[Ga(C₃H₃O₄)(H₂O)₅]2+ in water, octahedral, singlet, ligand bound by 1 carboxyl O, protonated at carboxyl O; ligand, in any protonation state: malonate by B3LYP-D4/C-PCM with 12 explicit outer waters → mean gallium–carboxyl oxygen bond length 1.972 Å, mean Ga–O(water) bond distance 2.001 Å, number of H-bonds donated by the solute to the outer waters 9, number of hydrogen bonds donated to the solute by outer-shell water molecules 2
[Ga(C₂O₄)₂(H₂O)₂]⁻ in aqueous solution, octahedral, singlet, ligand bound by 4 carboxyl O; ligand, in any protonation state: oxalate by B3LYP-D4/C-PCM with 12 explicit outer waters → mean gallium–carboxyl oxygen bond length 1.991 Å, mean Ga–O(water) bond distance 1.994 Å, number of H-bonds donated by the solute to the outer waters 4, number of hydrogen bonds donated to the solute by outer-shell water molecules 7
aqueous [Ga(C3H2O4)(H2O)4]⁺, octahedral, singlet, ligand bound by 2 carboxyl O; ligand, in any protonation state: malonate by B3LYP-D4/C-PCM with 12 explicit outer waters → mean gallium–carboxyl oxygen bond length 1.958 Å, mean Ga–O(water) bond distance 2.007 Å, number of H-bonds donated by the solute to the outer waters 7, number of hydrogen bonds donated to the solute by outer-shell water molecules 3